{"compound": "amorphous In-Ga oxide (In:Ga = 1:1)", "system": "In atom (bonded to 6 O at 2.05 to 2.49 Å), defect-free, quenched sample 5", "method": "HSE06 on r2SCAN geometries", "remark": "such values missed their lab check, which had only other elements; a learned potential made the glass; the sign means little, as η is near 1", "indium-115 quadrupolar coupling C_Q [MHz]": 144}
{"compound": "amorphous ternary oxide containing indium and gallium in a mole ratio of 2 to 1", "system": "In atom (bonded to 5 O; to 6 O without the defect; 2.65 Å from the defect) at an O vacancy (charge +2; the missing O was bonded to 2 In and 1 Ga; nearest metals Ga at 2.6 Å, In at 2.6 Å, In at 2.8 Å, In at 3.2 Å and In at 3.4 Å)", "method": "HSE06 on r2SCAN geometries", "remark": "such values missed their lab check, which had only other elements; a learned potential made the glass; includes a lasting rearrangement of the glass", "indium-115 quadrupolar coupling C_Q [MHz]": 277}
{"compound": "amorphous ternary oxide containing indium and zinc in a mole ratio of 1 to 2", "system": "In atom (bonded to 6 O at 2.13 to 2.47 Å), non-defective cell, melt-quench realization 7", "method": "DFT (r2SCAN)", "remark": "such values missed their lab check, which had only other elements; a learned potential made the glass", "indium-115 quadrupolar coupling C_Q [MHz]": 231, "quadrupole asymmetry parameter η": 0.37}
{"compound": "amorphous In-Zn oxide (In:Zn = 5:1)", "system": "In atom (bonded to 5 O; 3.41 Å from the defect) at interstitial H (charge -1; as H on metal; nearest metals Zn at 1.8 Å, In at 2.0 Å, In at 3.3 Å, In at 3.3 Å and In at 3.4 Å)", "method": "HSE06 on r2SCAN geometries", "remark": "such values missed their lab check, which had only other elements; a learned potential made the glass; usually not the lowest form at this charge", "indium-115 quadrupolar coupling C_Q [MHz]": 236}
{"compound": "amorphous In-Ga-Zn-O (In:Ga:Zn = 4:1:1)", "system": "In atom (bonded to 5 O; 3.45 Å from the defect) at interstitial H (charge -1; as H on metal; nearest metals Ga at 1.6 Å, Zn at 1.8 Å, In at 2.5 Å, Zn at 2.7 Å and Ga at 3.1 Å)", "method": "DFT (r2SCAN)", "remark": "such values missed their lab check, which had only other elements; a learned potential made the glass; usually not the lowest form at this charge; includes a lasting rearrangement of the glass; the sign means little, as η is near 1", "indium-115 quadrupolar coupling C_Q [MHz]": 183, "quadrupole asymmetry parameter η": 0.94}
{"compound": "amorphous In-Ga-Zn-O (In:Ga:Zn = 5:1:3)", "system": "In atom (bonded to 6 O at 2.14 to 2.46 Å), non-defective cell, melt-quench realization 5", "method": "DFT (r2SCAN)", "remark": "such values missed their lab check, which had only other elements; a learned potential made the glass", "indium-115 quadrupolar coupling C_Q [MHz]": 143, "quadrupole asymmetry parameter η": 0.83}
{"compound": "amorphous In-Zn oxide (In:Zn = 1:1)", "system": "In atom (neighbours O at 2.07, 2.11, 2.17 and 2.22 Å; H at 1.88 Å; nearest metal Zn at 3.01 Å; 1.88 Å from the defect) at interstitial H (charge -1; as H on metal; nearest metals In at 1.9 Å, Zn at 2.0 Å, In at 2.2 Å, In at 3.0 Å and In at 3.4 Å)", "method": "DFT (r2SCAN)", "remark": "such values missed their lab check, which had only other elements; a learned potential made the glass; usually not the lowest form at this charge; includes a lasting rearrangement of the glass", "indium-115 quadrupolar coupling C_Q [MHz]": 243, "quadrupole asymmetry parameter η": 0.45}
{"compound": "amorphous In2O3", "system": "In atom (bonded to 5 O at 2.04 to 2.16 Å), defect-free, quenched sample 5", "method": "DFT (r2SCAN)", "remark": "such values missed their lab check, which had only other elements; a learned potential made the glass", "indium-115 quadrupolar coupling C_Q [MHz]": 101, "quadrupole asymmetry parameter η": 0.25}
{"compound": "amorphous In-Zn oxide (In:Zn = 1:3)", "system": "In atom (bonded to 5 O; 3.65 Å from the defect) at an O vacancy (charge +2; the missing O was bonded to 1 In and 4 Zn; nearest metals Zn at 2.0 Å, Zn at 2.1 Å, Zn at 2.3 Å, In at 2.4 Å and Zn at 3.0 Å)", "method": "HSE06 on r2SCAN geometries", "remark": "such values missed their lab check, which had only other elements; a learned potential made the glass; includes a lasting rearrangement of the glass; the sign means little, as η is near 1", "indium-115 quadrupolar coupling C_Q [MHz]": 135}
{"compound": "amorphous In-Ga-Zn oxide (In:Ga:Zn = 3:2:1)", "system": "In atom (bonded to 5 O at 2.08 to 2.18 Å), defect-free, quenched sample 3", "method": "DFT (r2SCAN)", "remark": "such values missed their lab check, which had only other elements; a learned potential made the glass", "indium-115 quadrupolar coupling C_Q [MHz]": 154, "quadrupole asymmetry parameter η": 0.80}
{"compound": "amorphous In-Ga oxide (In:Ga = 1:2)", "system": "In atom (bonded to 5 O and 1 H; to 5 O without the defect; 1.96 Å from the defect) at interstitial H (charge -1; as H on metal; nearest metals Ga at 1.8 Å, In at 2.0 Å, In at 2.1 Å, Ga at 3.0 Å and Ga at 3.6 Å)", "method": "DFT (r2SCAN)", "remark": "such values missed their lab check, which had only other elements; a learned potential made the glass; usually not the lowest form at this charge; the sign means little, as η is near 1", "indium-115 quadrupolar coupling C_Q [MHz]": 218, "quadrupole asymmetry parameter η": 0.93}
{"compound": "amorphous In-Ga oxide (In:Ga = 3:1)", "system": "In atom (bonded to 7 O; to 6 O without the defect; 3.82 Å from the defect) at an O vacancy holding two H (charge 0; as two H on metals; the missing O was bonded to 2 In and 2 Ga; nearest metals Ga at 1.8 Å, In at 2.3 Å, Ga at 2.5 Å, In at 2.6 Å and Ga at 3.5 Å)", "method": "HSE06 on r2SCAN geometries", "remark": "such values missed their lab check, which had only other elements; a learned potential made the glass", "indium-115 quadrupolar coupling C_Q [MHz]": -233}
{"compound": "amorphous In-Ga-Zn oxide (In:Ga:Zn = 3:1:1)", "system": "In atom (bonded to 5 O; 3.92 Å from the defect) at an O vacancy holding two H (charge +2; as one H on metal and a hydroxyl; the missing O was bonded to 1 In and 2 Ga; nearest metals Ga at 1.9 Å, Ga at 2.2 Å, In at 2.8 Å, In at 3.4 Å and In at 3.5 Å)", "method": "HSE06 on r2SCAN geometries", "remark": "such values missed their lab check, which had only other elements; a learned potential made the glass; the sign means little, as η is near 1", "indium-115 quadrupolar coupling C_Q [MHz]": 245}
{"compound": "amorphous In-Ga-Zn oxide (In:Ga:Zn = 2:3:1)", "system": "In atom (bonded to 5 O and 1 H; to 6 O without the defect; 1.92 Å from the defect) at interstitial H (charge -1; as H on metal; nearest metals In at 1.9 Å, In at 1.9 Å, In at 2.8 Å, Ga at 3.0 Å and Ga at 3.1 Å)", "method": "LAK on r2SCAN geometries", "remark": "such values missed their lab check, which had only other elements; a learned potential made the glass; usually not the lowest form at this charge; includes a lasting rearrangement of the glass", "indium-115 quadrupolar coupling C_Q [MHz]": 249}
{"compound": "amorphous ternary oxide containing indium and zinc in a mole ratio of 2 to 1", "system": "In atom (with a share of the trapped electrons; neighbours O at 2.15, 2.17, 2.19 and 2.33 Å; nearest metal In at 2.78 Å; 1.99 Å from the defect) at an O vacancy holding one H (charge -1; as H on metal; the missing O was bonded to 2 In and 1 Zn; nearest metals In at 1.4 Å, In at 2.0 Å, Zn at 3.1 Å, Zn at 3.2 Å and In at 3.7 Å)", "method": "LAK on r2SCAN geometries", "remark": "such values missed their lab check, which had only other elements; a learned potential made the glass; metals trap two of the electrons, and in HSE06 such forms are almost never as stable as charge +1; includes a lasting rearrangement of the glass", "indium-115 quadrupolar coupling C_Q [MHz]": -317, "quadrupole asymmetry parameter η": 0.47}
{"compound": "amorphous In-Ga-Zn-O (In:Ga:Zn = 2:1:2)", "system": "In atom (bonded to 5 O and 1 H; to 5 O without the defect; 1.96 Å from the defect) at an O vacancy with one H 3.5 Å away (charge -1; as H on metal; the missing O was bonded to 2 In and 1 Zn; the metals nearest to the vacant site are In at 1.6 Å, Zn at 1.7 Å, Zn at 1.8 Å, In at 3.6 Å and Zn at 4.0 Å)", "method": "LAK on r2SCAN geometries", "remark": "such values missed their lab check, which had only other elements; a learned potential made the glass; metals trap two of the electrons, and in HSE06 such forms are almost never as stable as charge +1", "indium-115 quadrupolar coupling C_Q [MHz]": -117}
{"compound": "amorphous In-Ga-Zn oxide (In:Ga:Zn = 10:1:1)", "system": "In atom (bonded to 5 O; to 6 O without the defect; 2.57 Å from the defect) at an O vacancy (charge 0; the missing O was bonded to 4 In; nearest metals In at 1.5 Å, In at 1.9 Å, In at 2.4 Å, In at 2.6 Å and In at 3.7 Å)", "method": "LAK on r2SCAN geometries", "remark": "such values missed their lab check, which had only other elements; a learned potential made the glass; includes a lasting rearrangement of the glass", "indium-115 quadrupolar coupling C_Q [MHz]": -297}
{"compound": "a-InGaZnO4 (cooling rate 3 K/ps)", "system": "In atom (bonded to 5 O; 2.97 Å from the defect) at an O vacancy with one H 3.7 Å away (charge -1; as H on metal; the missing O was bonded to 1 In, 1 Ga and 2 Zn; the metals nearest to the vacant site are Ga at 1.2 Å, Ga at 1.7 Å, Ga at 2.8 Å, Zn at 3.0 Å and In at 3.3 Å)", "method": "DFT (r2SCAN)", "remark": "such values missed their lab check, which had only other elements; a learned potential made the glass; it may ionize in a larger cell; metals trap two of the electrons, and in HSE06 such forms are almost never as stable as charge +1", "indium-115 quadrupolar coupling C_Q [MHz]": -132, "quadrupole asymmetry parameter η": 0.28}
{"compound": "amorphous In-Ga-Zn oxide (In:Ga:Zn = 1:3:2)", "system": "In atom (with a share of the trapped electrons; neighbours O at 2.08, 2.16, 2.24 and 2.35 Å; nearest metal Ga at 2.70 Å; 2.13 Å from the defect) at an O vacancy with one H 3.8 Å away (charge -1; as H on metal; the missing O was bonded to 3 Ga; the metals nearest to the vacant site are Ga at 1.4 Å, In at 2.1 Å, Zn at 2.4 Å, Ga at 3.3 Å and Ga at 3.4 Å)", "method": "DFT (r2SCAN)", "remark": "such values missed their lab check, which had only other elements; a learned potential made the glass; metals trap two of the electrons, and in HSE06 such forms are almost never as stable as charge +1", "indium-115 quadrupolar coupling C_Q [MHz]": -261, "quadrupole asymmetry parameter η": 0.32}
{"compound": "amorphous In-Ga-Zn oxide (In:Ga:Zn = 3:1:2)", "system": "In atom (neighbours O at 2.14, 2.23, 2.24, 2.24 and 2.42 Å; H at 1.81 Å; nearest metal Zn at 3.01 Å; 1.8 Å from the defect) at an O vacancy with one H 2.1 Å away (charge -1; as H on metal; the missing O was bonded to 3 In; the metals nearest to the vacant site are In at 1.8 Å, In at 2.1 Å, In at 2.5 Å, In at 3.7 Å and In at 3.7 Å)", "method": "LAK on r2SCAN geometries", "remark": "such values missed their lab check, which had only other elements; a learned potential made the glass; the structure isn't a minimum in HSE06; it may ionize in a larger cell; metals trap two of the electrons, and in HSE06 such forms are almost never as stable as charge +1", "indium-115 quadrupolar coupling C_Q [MHz]": 307, "quadrupole asymmetry parameter η": 0.54}
{"compound": "amorphous In-Ga-Zn oxide (In:Ga:Zn = 1:4:1)", "system": "In atom (with a share of the trapped electrons; neighbours O at 2.03, 2.13 and 2.16 Å; nearest metal Ga at 2.59 Å; 4.21 Å from the defect) at interstitial H (charge -1; as a hydroxyl; nearest metals Ga at 2.5 Å, Zn at 2.5 Å, Ga at 2.5 Å, Ga at 2.5 Å and Ga at 2.7 Å)", "method": "DFT (r2SCAN)", "remark": "such values missed their lab check, which had only other elements; a learned potential made the glass; metals trap two of the electrons, and in HSE06 such forms are almost never as stable as charge +1; includes a lasting rearrangement of the glass; the sign means little, as η is near 1", "indium-115 quadrupolar coupling C_Q [MHz]": 398, "quadrupole asymmetry parameter η": 0.93}
{"compound": "amorphous ternary oxide containing indium and gallium in a mole ratio of 1 to 5", "system": "In atom (bonded to 5 O; to 6 O without the defect; 2.50 Å from the defect) at an O vacancy holding one H (charge +1; as H on metal; the missing O was bonded to 1 In and 2 Ga; nearest metals Ga at 1.6 Å, Ga at 2.0 Å, In at 2.5 Å, Ga at 3.3 Å and Ga at 3.6 Å)", "method": "DFT (r2SCAN)", "remark": "such values missed their lab check, which had only other elements; a learned potential made the glass; the sign means little, as η is near 1", "indium-115 quadrupolar coupling C_Q [MHz]": -285, "quadrupole asymmetry parameter η": 0.98}
{"compound": "amorphous In-Ga-Zn-O (In:Ga:Zn = 1:2:1)", "system": "In atom (bonded to 6 O at 2.06 to 2.59 Å), non-defective cell, melt-quench realization 8", "method": "DFT (r2SCAN)", "remark": "such values missed their lab check, which had only other elements; a learned potential made the glass", "indium-115 quadrupolar coupling C_Q [MHz]": 210, "quadrupole asymmetry parameter η": 0.58}
{"compound": "amorphous In-Ga-Zn oxide (In:Ga:Zn = 2:1:3)", "system": "In atom (bonded to 6 O at 2.07 to 2.48 Å), defect-free, quenched sample 5", "method": "DFT (r2SCAN)", "remark": "such values missed their lab check, which had only other elements; a learned potential made the glass", "indium-115 quadrupolar coupling C_Q [MHz]": 181, "quadrupole asymmetry parameter η": 0.36}